Computed values

formula	symmetry	case	functional	calculated VBM–CBM gap [eV]
Sr2BiTaO6	C2/m	-	DFT (PBEsol)	2.3
Mo2 Nb2 Ta1 W6	Cm	-3% biaxial strain in the (100) plane	HSE03	0.0